First-principles data

1. Mo2SSe3 (space group P3m1): rev-vdW-DF2 formation energy per atom -0.75 eV/atom